Computed values

| Compound | Case | Theory | Remark | Energy of dissociation at 0 K [eV] |
|---|---|---|---|---|
| the gas-phase dissociation POCl2⁺ → PCl2⁺ + O | - | ωB97M-V//ωB97X-D3(BJ) | not checked against measurements | 4.45 |
| O loss from HOCO⁺ to give C(OH)⁺ in the gas phase | parent molecule: hydroxyformyl radical | ωB97M-V//ωB97X-D3(BJ) | not checked against measurements | 6.51 |
| dissociation of gaseous SnHF⁺ into SnF and H⁺ | - | ωB97M-V//ωB97X-D3(BJ) | not checked against measurements | 6.63 |
| gas-phase dissociation MoCl2(NCMe)2⁺ → MoCl(NCMe)2⁺ + Cl | NCMe: acetonitrile | ωB97M-V//ωB97X-D3(BJ) | not checked against measurements | 3.45 |
| dissociation of gaseous WF₂(OH)⁺ into WF(OH) and F⁺ | - | ωB97M-V//ωB97X-D3(BJ) | not checked against measurements; a ground state's spin is unsure; spin-contaminated | 15.04 |
| O⁻ + GeCl dissociation channel of isolated GeOCl⁻ | - | ωB97M-V//ωB97X-D3(BJ) | not checked against measurements | 5.99 |
| bond cleavage in isolated ZrCl(OH)⁻ giving ZrCl⁻ + OH | - | ωB97M-V//ωB97X-D3(BJ) | not checked against measurements | 5.63 |
| the gas-phase dissociation Mo(CO)4(OH2)⁺ → Mo(CO)3(OH2) + CO⁺ | - | ωB97M-V//ωB97X-D3(BJ) | not checked against measurements; far from the other functionals | 8.54 |